hexagonal Mo1 Se1 Te1 (space group P6_3mc, no. 186), atomically thin sheet, 1 layer | HSE06@PBE | theoretical E_gap 1.8 eV